Simulation summary

## β-Si<sub>3</sub>N<sub>4</sub>(0001) surface with 6.0 NH<sub>2</sub> and 6.0 NH groups per nm², N atom (in F5H5HfN3W; bonded to 2 H and Hf) of the adsorbed product of the step Hf-N-H* + WF6 → Hf-N-WF5* + HF (earlier: HfCl4 binds at N-H and loses Cl as HCl, then NH3 replaces the grafted group's Cl with NH2, releasing HCl (three times)), adsorbate coverage of 0.67 per nm²
r2SCAN+rVV10 results
remark: the product may have lower forms
r(N-H): 1.01 angstrom
r(N-Hf): 2.07 angstrom
height h above the top non-H atom of the adsorbate-free slab: 1.7 angstrom